Calculated properties

When ZnCdSe2 (P-4m2) is calculated with LDA (VWN) (remark: doubtful: it includes the strain energy of another functional's geometry), the mixing energy relative to ZnSe and CdSe in the P4/nmm structure is 58.31 meV/atom.